DFT results

Calculations on ordered In1.25Ga0.25Al0.5O3 in P1 (+1% (100) biaxial strain) with HSE06 yield a calculated band gap of 3.36 eV.
With TASK, we obtain for Ti2CuPd5 in I4/mmm (-3.6% biaxial strain in the (001) plane, other dimensions held) a magnetic moment of 0.15 Bohr magnetons per atom.